{"compound": "sodium lithium rhodium hydride Na2LiRhH4", "space_group": "Cmcm", "method": "r2SCAN shifted to the HSE06 gap", "refractive index at long wavelengths": 2.47, "electronic permittivity": 6.08, "birefringence at long wavelengths": 1.229, "birefringence at 589 nm": 0.470, "onset of direct absorption at 1 per μm [eV]": 1.51, "calculated onset above band gap [eV]": 0.06}
{"compound": "strontium ruthenium osmium oxide SrRuOsO6", "space_group": "P312", "method": "r2SCAN shifted to the HSE06 gap", "refractive index at long wavelengths": 2.72, "electronic permittivity": 7.39, "refractive index at 589 nm": 4.05, "birefringence at long wavelengths": 0.776, "birefringence at 589 nm": 2.524, "onset of direct absorption at 1 per μm [eV]": 1.73}
{"compound": "Ba3Bi2TeO9", "space_group": "P-3c1", "method": "r2SCAN shifted to the HSE06 gap + SOC", "refractive index at long wavelengths": 2.25, "electronic permittivity": 5.05, "refractive index at 589 nm": 2.40, "birefringence at long wavelengths": 0.063, "birefringence at 589 nm": 0.074, "onset of direct absorption at 1 per μm [eV]": 2.61}
{"compound": "C26H30O10", "space_group": "P-1", "method": "r2SCAN+rVV10 shifted to the HSE06 gap", "refractive index at long wavelengths": 1.75, "electronic permittivity": 3.07, "refractive index at 589 nm": 1.82, "birefringence at long wavelengths": 0.383, "birefringence at 589 nm": 0.506, "Abbe number": 12}
{"compound": "barium phosphide BaP10", "space_group": "Cmc2_1", "method": "r2SCAN shifted to the HSE06 gap", "refractive index at long wavelengths": 2.99, "electronic permittivity": 8.94, "refractive index at 589 nm": 3.59, "birefringence at long wavelengths": 0.256, "birefringence at 589 nm": 0.692, "onset of direct absorption at 1 per μm [eV]": 2.05}
{"compound": "C5H9N2O8Tb", "space_group": "C2221", "method": "r2SCAN+rVV10 shifted to the HSE06 gap", "refractive index at long wavelengths": 1.59, "electronic permittivity": 2.52, "refractive index at 589 nm": 1.60, "birefringence at long wavelengths": 0.061, "birefringence at 589 nm": 0.063, "Abbe number": 51}
{"compound": "CsRb2Ge2Cl7", "space_group": "C2/m", "method": "r2SCAN+rVV10 shifted to the HSE06 gap", "refractive index at long wavelengths": 1.97, "electronic permittivity": 3.88, "refractive index at 589 nm": 2.14, "birefringence at long wavelengths": 0.065, "birefringence at 589 nm": 0.184, "onset of direct absorption at 1 per μm [eV]": 2.39}
{"compound": "bismuth cadmium bromide BiCdBr", "space_group": "Cm", "method": "r2SCAN shifted to the HSE06 gap + SOC", "refractive index at long wavelengths": 3.29, "electronic permittivity": 10.8, "refractive index at 589 nm": 3.13, "birefringence at long wavelengths": 0.665, "birefringence at 589 nm": 0.517, "onset of direct absorption at 1 per μm [eV]": 0.74}
{"compound": "AgGaTeSe", "space_group": "Cc", "method": "r2SCAN+rVV10 shifted to the HSE06 gap", "refractive index at long wavelengths": 2.88, "electronic permittivity": 8.29, "refractive index at 589 nm": 3.31, "birefringence at long wavelengths": 0.035, "birefringence at 589 nm": 0.084, "onset of direct absorption at 1 per μm [eV]": 1.48}
{"compound": "Na2CuSi4O10", "space_group": "P-1", "method": "r2SCAN shifted to the HSE06 gap", "refractive index at long wavelengths": 1.54, "electronic permittivity": 2.38, "refractive index at 589 nm": 1.55, "birefringence at long wavelengths": 0.040, "birefringence at 589 nm": 0.044, "Abbe number": 70}
{"compound": "radium cerium oxide RaCeO3", "space_group": "Imma", "method": "r2SCAN shifted to the HSE06 gap + SOC", "refractive index at long wavelengths": 2.07, "electronic permittivity": 4.28, "refractive index at 589 nm": 2.13, "birefringence at long wavelengths": 0.015, "birefringence at 589 nm": 0.016, "Abbe number": 25}
{"compound": "niobium osmium antimonide NbOsSb", "space_group": "F-43m", "method": "r2SCAN shifted to the HSE06 gap", "refractive index at long wavelengths": 4.23, "electronic permittivity": 17.9, "refractive index at 589 nm": 6.01, "onset of direct absorption at 1 per μm [eV]": 2.25, "calculated onset above band gap [eV]": 1.32, "onset of direct absorption at 10 per μm [eV]": 2.25}
{"compound": "Ag2UO2F4", "space_group": "C2/m", "method": "r2SCAN shifted to the HSE06 gap", "refractive index at long wavelengths": 1.86, "electronic permittivity": 3.46, "refractive index at 589 nm": 1.91, "birefringence at long wavelengths": 0.240, "birefringence at 589 nm": 0.246, "Abbe number": 25}
{"compound": "lithium calcium nickel hydride Li2CaNiH8", "space_group": "P-3m1", "method": "r2SCAN shifted to the HSE06 gap", "refractive index at long wavelengths": 2.09, "electronic permittivity": 4.35, "refractive index at 589 nm": 2.20, "birefringence at long wavelengths": 0.035, "birefringence at 589 nm": 0.008, "onset of direct absorption at 1 per μm [eV]": 2.92}
{"compound": "magnesium vanadium oxide MgV4O8", "space_group": "Cm", "method": "r2SCAN+U shifted to the HSE06 gap", "refractive index at long wavelengths": 2.50, "electronic permittivity": 6.26, "refractive index at 589 nm": 3.32, "birefringence at long wavelengths": 0.246, "birefringence at 589 nm": 0.943, "onset of direct absorption at 1 per μm [eV]": 1.68}
{"compound": "strontium bismuth oxide SrBi2O6", "space_group": "P-31m", "method": "r2SCAN shifted to the HSE06 gap", "refractive index at long wavelengths": 2.01, "electronic permittivity": 4.04, "refractive index at 589 nm": 2.10, "birefringence at long wavelengths": 0.083, "birefringence at 589 nm": 0.087, "Abbe number": 14}
{"compound": "Ba3Er2O5F2", "space_group": "I4/mmm", "method": "r2SCAN shifted to the HSE06 gap", "refractive index at long wavelengths": 1.82, "electronic permittivity": 3.33, "refractive index at 589 nm": 1.85, "birefringence at long wavelengths": 0.013, "birefringence at 589 nm": 0.014, "Abbe number": 42}
{"compound": "sodium bismuth chloride NaBiCl4", "space_group": "C2/c", "method": "r2SCAN+rVV10 shifted to the HSE06 gap", "refractive index at long wavelengths": 1.88, "electronic permittivity": 3.53, "refractive index at 589 nm": 1.94, "birefringence at long wavelengths": 0.029, "birefringence at 589 nm": 0.032, "Abbe number": 21}
{"compound": "K2MoBr4F2", "space_group": "Fmmm", "method": "r2SCAN+U+rVV10 shifted to the HSE06 gap", "refractive index at long wavelengths": 1.87, "electronic permittivity": 3.49, "refractive index at 589 nm": 1.94, "birefringence at long wavelengths": 0.209, "birefringence at 589 nm": 0.272, "onset of direct absorption at 1 per μm [eV]": 2.84}
{"compound": "potassium lead chloride KPbCl3", "space_group": "Cmcm", "method": "r2SCAN shifted to the HSE06 gap + SOC", "refractive index at long wavelengths": 1.91, "electronic permittivity": 3.66, "refractive index at 589 nm": 1.98, "birefringence at long wavelengths": 0.019, "birefringence at 589 nm": 0.032, "Abbe number": 17}
{"compound": "KTcH2F8", "space_group": "P-1", "method": "r2SCAN+rVV10 shifted to the HSE06 gap", "refractive index at long wavelengths": 1.55, "electronic permittivity": 2.42, "refractive index at 589 nm": 1.64, "birefringence at long wavelengths": 0.121, "birefringence at 589 nm": 0.238, "onset of direct absorption at 1 per μm [eV]": 2.40}
{"compound": "Cu2Ga2Se3S", "space_group": "C2", "method": "r2SCAN shifted to the HSE06 gap", "refractive index at long wavelengths": 2.78, "electronic permittivity": 7.73, "refractive index at 589 nm": 3.10, "birefringence at long wavelengths": 0.034, "birefringence at 589 nm": 0.064, "onset of direct absorption at 1 per μm [eV]": 1.65}
{"compound": "Bi2TeSe2", "space_group": "Immm", "method": "r2SCAN+rVV10 shifted to the HSE06 gap", "refractive index at long wavelengths": 4.74, "electronic permittivity": 22.5, "refractive index at 589 nm": 6.19, "birefringence at long wavelengths": 0.481, "birefringence at 589 nm": 1.619, "onset of direct absorption at 1 per μm [eV]": 0.84}
{"compound": "strontium vanadium oxide SrV10O15", "space_group": "Cmce", "method": "r2SCAN+U shifted to the HSE06 gap", "refractive index at long wavelengths": 2.54, "electronic permittivity": 6.43, "refractive index at 589 nm": 3.12, "birefringence at long wavelengths": 0.290, "birefringence at 589 nm": 0.484, "onset of direct absorption at 1 per μm [eV]": 1.84}